Calculated properties

crystal & symmetry & system & method & result \\
\hline
Cs5P2I & I4/mcm & - & r2SCAN+rVV10 & mean atomic volume 44 Å³/atom \\
Fe8 Ga1 & R$\bar{3}$, #148 & transition: Curie & r2SCAN linear response, Monte Carlo & linear-response Curie temperature T$_{C}$ 1539 K \\
NbPd6Ag & Cmmm & - & DFT (r2SCAN) & formation energy per atom -0.2 eV per atom \\
NbV2C2 & R-3m & - & DFT (r2SCAN) & rigidity modulus 132 GPa; Young's modulus E 335 GPa \\